Simulation summary

Formula  Case  Theory  Remark  Result
alpha-cristobalite SiO2 (101) surface carrying 4.9 × 10¹⁴ single silanols/cm²  band of the O-H stretch of weakly hydrogen-bonded OH bonded to Si and Sn (one mode per cell) at the reacting site after the step Sn-O-H* + HfCl4 → Sn-O-HfCl3* + HCl (earlier: SnCl4 binds at O-H and loses Cl as HCl, then H2O replaces the grafted group's Cl with OH, releasing HCl (three times)), A_cell = 1.6 nm²  rev-vdW-DF2  not checked against measurements; the product may have lower forms  per-cell infrared absorption intensity for light polarized normal to the surface 1.5 km/mol
Si(110) surface with all other sites capped by H  band of the bend of SiH bonded to three Si (4 modes per cell) at the reacting site after the step SiH2Cl* → SiH* + HCl(g) (at two bonded surface atoms (Si-SiH2Cl and Si-H)), A_cell = 1.3 nm²  DFT (PBEsol)  not checked against measurements; the product may have lower forms  per-cell infrared absorption intensity for light polarized normal to the surface 0.7 km/mol
NH2/NH-terminated β-Si3N4(0001) (6.0 NH2 nm⁻², 6.0 NH nm⁻²)  band of the skeletal bend at C bonded to three C and N (mixed with the skeletal bend at Mo bonded to four N; rock of CH3 bonded to C; one mode per cell) at the reacting site after the step N-H* + Mo(NtBu)2(NMe2)2 → N-Mo(NtBu)2(NMe2)* + HNMe2, A_cell = 1.5 nm²  DFT (PBEsol)  not checked against measurements; the product may have lower forms; rough, from few k-points  IR intensity per cell summed over both in-plane directions 7.1 km/mol
amorphous InGaZnO4 with 6.9 OH per nm²  band of the O-H stretch of OH bonded to Ga (one mode per cell) at the reacting site after the step O-H* + SiMe3(NMe2) → O-SiMe3* + HNMe2, 1.2 nm² cell  rev-vdW-DF2  not checked against measurements; one small patch, and a learned potential made the glass; the product may have lower forms  per-cell infrared absorption intensity for light polarized normal to the surface 2.4 km/mol
α-Al2O3(0001) surface without adsorbates  band of the symmetric C-H stretch of CH3 bonded to Si (2 modes per cell) at the reacting site after the step SiMe3Cl → SiMe3* + Cl*, A_cell = 1.4 nm²  r2SCAN+rVV10  not checked against measurements; other bonds also changed, which the equation doesn't show; the product may have lower forms  per-cell infrared absorption intensity for light polarized normal to the surface 4.5 km/mol
aminated m-HfO2(001) carrying 3.8 μ2-NH2 and 3.8 μ2-OH per nm²  band of the Mo-O stretch of O bonded to Hf and Mo (mixed with the wag of NH2 bonded to two Hf; one mode per cell) at the reacting site after the step N-H* + MoO2Cl2 → N-MoO2Cl* + HCl, A_cell = 1.1 nm²  r2SCAN+rVV10  not checked against measurements; the product may have lower forms  per-cell infrared absorption intensity for light polarized normal to the surface 1.7 km/mol
clean (100) face of germanium with p(2×2)-ordered buckled dimers  band of the Mo-Ge stretch of Ge bonded to three Ge and Mo (mixed with the motion of the slab's own bonds; one mode per cell) at the reacting site after the step MoO2Cl* → MoO2* + Cl* (earlier: MoO2Cl2 dissociates at its bond to Cl), A_cell = 1.3 nm²  DFT (PBEsol)  not checked against measurements; the product may have lower forms  per-cell infrared absorption intensity for light polarized normal to the surface 0.0 km/mol
pristine Mo(110) slab  band of the antisymmetric C-H stretch of CH3 bonded to O (2 modes per cell) at the reacting site before the step OMe* → O* + CH3* (earlier: OMe is adsorbed alone), A_cell = 1.1 nm²  rev-vdW-DF2  not checked against measurements  per-cell infrared absorption intensity for light polarized normal to the surface 0.0 km/mol
AlN(10-10) with 1 ML OH atop surface Al and 1 ML H atop surface N (one per site)  band of the bend of OH bonded to Al (the lower in wavenumber of 2 such; one mode per cell) at the reacting site after the step O-H* + MoO2Cl2 → O-MoO2Cl* + HCl, A_cell = 0.9 nm²  DFT (PBEsol)  not checked against measurements; the product may have lower forms  per-cell infrared absorption intensity for light polarized normal to the surface 11 km/mol
pristine Ir(111) slab  band of the wag of CH2 bonded to C and Ir (mixed with the rock of CH3 bonded to C; one mode per cell) at the reacting site before the step Et* + H* → C2H6 (earlier: C2H6 dissociates at a bond to H), A_cell = 1.0 nm²  r2SCAN+rVV10  not checked against measurements  per-cell infrared absorption intensity for light polarized normal to the surface 7.2 km/mol
pristine Cu(111) slab  band of the wag of CH2 bonded to C and S (mixed with the rock of CH3 bonded to C; one mode per cell) at the reacting site after the step EtSH → SEt* + H* (EtSH dissociates at a bond to H), A_cell = 0.9 nm²  r2SCAN+rVV10  not checked against measurements; the product may have lower forms  per-cell infrared absorption intensity for light polarized normal to the surface 11 km/mol
Ru(0001) covered by a quarter monolayer of hcp-hollow O in a (2×2) structure  band of the antisymmetric deformation of CH3 bonded to O (2 modes per cell) at the reacting site after the step MeOH → OMe* + H* (MeOH dissociates at a bond to H), A_cell = 1.0 nm²  r2SCAN+rVV10  not checked against measurements; the product may have lower forms  per-cell infrared absorption intensity for light polarized normal to the surface 0.0 km/mol